At the MS0 level, Sc2AlHg (space group Fm-3m) shows an enthalpy of formation of -0.5 eV per atom.

According to r2SCAN+rVV10, In2Ga2Al3Sb7 (indium gallium aluminum antimonide) (space group R3m, #160) (remark: doubtful: it includes the strain energy of another functional's geometry) has an enthalpy of formation of -0.2 eV per atom.

According to revTPSS, NaAlS2 (space group I-4m2) has an enthalpy of formation of -1.2 eV per atom.

At the rVV10 level, ZrTi2SSe5 (space group P3m1, #156) shows an enthalpy of formation of -1.2 eV per atom.

According to PET-OMat-S (machine-learned potential), TaAs2 (space group P6222) has an enthalpy of formation of -0.1 eV per atom.

At the mBEEF level, intermetallic VPd2Cu (space group P4/mmm, #123) shows an enthalpy of formation of -0.2 eV per atom.

According to SevenNet-0 (machine-learned potential), Cu6Ag2Ge (copper silver germanide) (space group Imm2, #44) has an enthalpy of formation of 0.1 eV per atom.

At the LDA level, antimony selenide bromide (space group P63mc, #186) shows an enthalpy of formation of -0.6 eV per atom.

According to r2SCAN+D3(BJ), NaAcSeTe (space group R3m, #160) (remark: doubtful: it includes the strain energy of another functional's geometry) has an enthalpy of formation of -1.8 eV per atom.

At the r2SCAN+D3(BJ)-ATM level, intermetallic CaLaIn4 (space group Imm2, #44) shows an enthalpy of formation of -0.6 eV per atom.

At the LDA level, CaZnGeSe4 (space group I-4) shows an enthalpy of formation of -0.8 eV per atom.

At the r²SCAN level, BaSc2Zn2 (space group Cmmm) shows an enthalpy of formation of -0.1 eV per atom.

At the LDA level, Sc2GeSi2 (space group P4/mbm) shows an enthalpy of formation of -0.7 eV per atom.

According to PET-OMAD-S (machine-learned potential), In3Ga2B2P7 (space group R3m, #160) has an enthalpy of formation of 0.0 eV per atom.

According to HSE06, Lu2NbVO8 (lutetium niobium vanadium oxide) (space group I-4, #82) has an enthalpy of formation of -3.2 eV per atom.

At the PET-MAD-S 1.6 (machine-learned potential) level, intermetallic Ti2ZnGa5 (space group Cmmm, #65) shows an enthalpy of formation of -0.3 eV per atom.

According to BEEF-vdW, HfVSe2Te2 (space group P-6m2, #187) has an enthalpy of formation of -0.6 eV per atom.

According to optB88-vdW, Cu2Ni2AgAuIn4 (space group Cm, #8) (remark: doubtful: it includes the strain energy of another functional's geometry) has an enthalpy of formation of -0.1 eV per atom.

At the OFR2 level, intermetallic MgY2Ag (space group Fm-3m, #225) shows an enthalpy of formation of -0.2 eV per atom.

According to r²SCAN, Sr2PdGe (strontium palladium germanide) (space group Amm2, #38) has an enthalpy of formation of -0.7 eV per atom.

At the PET-OMat-S (machine-learned potential) level, Mg4NiRh (space group Cmmm) shows an enthalpy of formation of -0.3 eV per atom.

According to BEEF-vdW, ZrSn2Se6 (zirconium tin selenide) (space group C2/m, #12) (remark: doubtful: it relaxed to a cell whose proportions differ from the given one's by over 8%) has an enthalpy of formation of -0.6 eV per atom.

At the r2SCAN+rVV10 level, Sn6SiS2O6 (space group R3m, #160) shows an enthalpy of formation of -1.4 eV per atom.

At the PET-MAD-S 1.6 (machine-learned potential) level, TiAlC (titanium aluminum carbide) (space group P4/nmm, #129) shows an enthalpy of formation of -0.6 eV per atom.